DFT results

formula  symmetry  system  method  result
1T-HfS2  -  at 1.5 gigapascals  B3LYP  computed direct gap Eg,dir 3.102 eV
La2H2ClI3  P3m1  -  LDA (VWN)  computed Eg 2.9 eV